DFT results

| crystal | symmetry | case | theory | remark | result |
|---|---|---|---|---|---|
| Hf2MoSi2 | P4/mbm | (100) surface, 13.2 Å film | optB88-vdW | - | DOS within ~0.2 eV of EF 0.659 states/eV per atom |
| NbRu3Co2Al4 | #99 | (110) face, t_film = 8.5 Å | BEEF-vdW | - | E_vac − EF 4.80 eV |
| Ba3SiO5 | I4/mcm | Pt substituting for Si, 1 in 4 | DD-RSH-CAM | doubtful | calculated largest eigenvalue gap in the neighborhood of the Fermi level 3.290 eV |
| LuSn2 | #63 | (001) face, t_film = 10.6 Å | HSE12 | doubtful: it includes the strain energy of another functional's geometry | γ_surf 1.00 J m-2 |
| Hg4Zn3Te7 | Cm | Cu substituting for Hg (site 4 of 4), 1 in 12 | r2SCAN | - | lattice parameter along the a axis 7.735 Å; length of lattice vector b 4.469 Å; lattice parameter c 25.89 Å; mean dopant–neighbour distance over the 4 closest atoms 2.558 Å; per-atom volume change ΔV/V0 -1.895 % |
| CaCrO3 | #62 | (001) face, t_film = 7.8 Å | MACE-MPA-0 (machine-learned potential) | not the ground state | γ_surf 0.82 J m-2 |
| BaYNO | #29 | (100) face, t_film = 10.7 Å | PBEsol | - | EA 1.47 eV |
| La3NiAl5 | #157 | neutral vacancy on the aluminum sublattice (VAl) (6-fold site), 27-atom simulation cell | HSE06 | - | DOS within ~0.4 eV of EF 0.456 states/eV per atom |